Computed values

Cu-Al compound Cu$_{7}$Al$_{6}$ (space group No. 166), $\mathrm{Ag_{Cu}}$ (12-fold site), 1/28 substitution
functional: HSE06 hybrid DFT
remark: doubtful
density of electronic states g(E) within roughly 0.4 eV on either side of the Fermi level: 0.246 states/eV per atom

L12 Ni$_{3}$Sn (space group No. 221), $\mathrm{Ca_{Sn}}$, 1/8 substitution
functional: HSE06 hybrid DFT
density of electronic states g(E) within roughly 0.4 eV on either side of the Fermi level: 0.568 states/eV per atom

Y4CuSeS2 (space group P2/m), Te substituting for Se, 1 in 4
functional: DFT (PBEsol)
density of electronic states g(E) within roughly 0.4 eV on either side of the Fermi level: 0.523 states/eV per atom

Sr2Zn3Ga4Si (space group P-4m2), neutral Si interstitial, 30-atom cell
functional: HSE06 hybrid DFT
density of electronic states g(E) within roughly 0.4 eV on either side of the Fermi level: 0.242 states/eV per atom